According to MS2, ZrRu3B in Pm-3m has a near-Fermi-level density of states (DOS, window half-width ≈ 0.2 eV) of 0.399 states/eV per atom.
At the r²SCAN+SOC level, hexagonal ScTa$_{3}$Zr$_{2}$ in #189 shows a near-Fermi-level density of states (DOS, window half-width ≈ 0.2 eV) of 1.245 states/eV per atom.
At the vdW-DF-cx level, tetragonal ZrHf$_{2}$W in #123 (constrained to the ZrTi$_{2}$W lattice) shows a near-Fermi-level density of states (DOS, window half-width ≈ 0.2 eV) of 1.309 states/eV per atom and a mean Fermi speed of 4.362 10⁵ m/s.
According to optB86b-vdW, trigonal Rh$_{2}$Ga$_{2}$Sn in #164 has a near-Fermi-level density of states (DOS, window half-width ≈ 0.2 eV) of 0.564 states/eV per atom.
According to DFT (r2SCAN), orthorhombic ordered ScAs$_{0.75}$Sb$_{0.25}$ in #65 has a near-Fermi-level density of states (DOS, window half-width ≈ 0.2 eV) of 0.117 states/eV per atom, a Hill-averaged shear modulus G$_{H}$ of 54.02 GPa, a Hill-averaged Young's modulus of 133.8 GPa, an isotropic Poisson ratio (VRH) of 0.239, a longitudinal wave velocity of the polycrystalline aggregate of 5.603 km/s and a polycrystalline shear wave velocity of 3.283 km/s.
At the DFT (LDA) level, rhombohedral Ba$_{2}$Mg$_{3}$Ge in #166 shows a near-Fermi-level density of states (DOS, window half-width ≈ 0.2 eV) of 0.655 states/eV per atom.
At the LDA (VWN) level, W2RuCu in Cmmm (on the lattice of W2RuPt) shows a near-Fermi-level density of states (DOS, window half-width ≈ 0.2 eV) of 0.641 states/eV per atom.
At the TM level, trigonal ordered ZrS$_{0.5}$Se$_{0.5}$Te in #156 (+0.8% axial strain in the [11-20] direction) shows a near-Fermi-level density of states (DOS, window half-width ≈ 0.2 eV) of 0.483 states/eV per atom.
At the SOGGA level, hexagonal InCu in #194 (under 5 GPa pressure) shows a near-Fermi-level density of states (DOS, window half-width ≈ 0.2 eV) of 0.426 states/eV per atom and a mean Fermi speed of 10.50 10⁵ m/s.
At the DFT (r2SCAN) level, orthorhombic PtRh$_{2}$ in #63 shows a near-Fermi-level density of states (DOS, window half-width ≈ 0.2 eV) of 1.821 states/eV per atom, a Drude ħω_p (rms average over x, y and z) of 7.082 eV and a direction-averaged ρλ of 4.147 10⁻¹⁶ Ω m².
At the HSEsol level, orthorhombic TaRuAl in #74 shows a near-Fermi-level density of states (DOS, window half-width ≈ 0.2 eV) of 0.556 states/eV per atom.
According to SCAN+rVV10, trigonal ZrMoSe$_{2}$Te$_{2}$ in #156 has a near-Fermi-level density of states (DOS, window half-width ≈ 0.2 eV) of 0.319 states/eV per atom.
According to DFT (r2SCAN), Sr2CaAg3 in P4/mmm has a near-Fermi-level density of states (DOS, window half-width ≈ 0.2 eV) of 0.738 states/eV per atom, a Drude ħω_p (rms average over x, y and z) of 5.284 eV, a Drude ħω_p (ab-plane component) of 5.436 eV, a c-axis unscreened plasma energy of 4.967 eV, a direction-averaged ρλ of 11.75 10⁻¹⁶ Ω m² and a basal-plane ρλ of 11.10 10⁻¹⁶ Ω m².
According to DFT (PBEsol), LaRh2B2P in I4/mmm has a near-Fermi-level density of states (DOS, window half-width ≈ 0.2 eV) of 0.122 states/eV per atom, a Hill-averaged shear modulus G$_{H}$ of 36.82 GPa, a Hill-averaged Young's modulus of 102.5 GPa, an elastic stiffness constant C$_{11}$ of 291.8 GPa, an elastic stiffness constant C$_{12}$ of 159.8 GPa and an elastic stiffness constant C$_{13}$ of 86.23 GPa.
At the DFT (PBEsol) level, orthorhombic TiAl$_{5}$ in #38 shows a near-Fermi-level density of states (DOS, window half-width ≈ 0.2 eV) of 0.591 states/eV per atom, a Drude ħω_p (rms average over x, y and z) of 5.271 eV and a direction-averaged ρλ of 10.90 10⁻¹⁶ Ω m².
At the HISS level, cubic Pd$_{2}$AgZn in #225 (under 16 GPa pressure) shows a near-Fermi-level density of states (DOS, window half-width ≈ 0.2 eV) of 0.112 states/eV per atom.
According to r²SCAN+SOC, Pt2CoAl3 in P4/mmm (-0.75% uniaxial strain along [110]) has a near-Fermi-level density of states (DOS, window half-width ≈ 0.2 eV) of 0.408 states/eV per atom, a strain energy per atom of 0.472 meV/atom and an applied uniaxial stress (σ > 0 for tension) of -1.438 GPa.
According to r²SCAN-L, orthorhombic HfMo$_{2}$N in #65 has a near-Fermi-level density of states (DOS, window half-width ≈ 0.2 eV) of 0.771 states/eV per atom and a mean Fermi speed of 3.486 10⁵ m/s.
At the DFT (r2SCAN) level, Cu3Au2Sn in C2/m shows a near-Fermi-level density of states (DOS, window half-width ≈ 0.2 eV) of 0.283 states/eV per atom.
According to vdW-DF-cx, hexagonal Zr$_{3}$Ir$_{2}$In$_{3}$ in #189 has a near-Fermi-level density of states (DOS, window half-width ≈ 0.2 eV) of 0.363 states/eV per atom.
At the WC level, ZrTi3Cu4 in P4mm (on the lattice of ZrTi3Au4) shows a near-Fermi-level density of states (DOS, window half-width ≈ 0.2 eV) of 0.740 states/eV per atom.
According to rSCAN, orthorhombic TaMoAsP in #44 (constrained to the TaNbAsP lattice) has a near-Fermi-level density of states (DOS, window half-width ≈ 0.2 eV) of 0.382 states/eV per atom and a mean Fermi speed of 4.731 10⁵ m/s.
According to DFT (r2SCAN), trigonal SrScAu$_{2}$Ga$_{2}$ in #164 has a near-Fermi-level density of states (DOS, window half-width ≈ 0.2 eV) of 0.432 states/eV per atom.
According to WC, tetragonal V$_{2}$Ru$_{3}$Zn in #123 has a near-Fermi-level density of states (DOS, window half-width ≈ 0.2 eV) of 0.650 states/eV per atom.